RPBE//rev-vdW-DF2 gives HF(a) + O(a) → OH(a) + F(a) on Ir(100) (remark: not checked against measurements) a reaction energy (each species adsorbed separately) of -0.22 eV.
rev-vdW-DF2//r2SCAN+rVV10 gives the reaction O-H* + O-SiHCl2* → (O)2SiHCl* + HCl (later ligand exchange; following O-H* + SiHCl3 → O-SiHCl2* + HCl; the grafted Si is bonded to one O of the surface) on hydroxyl-covered α-Al2O3(0001) surface bearing 15.3 bridging OH groups nm⁻² (1.37 nm² cell) (remark: not checked against measurements) a reaction energy (to the separated products, at the best site found) of 0.42 eV.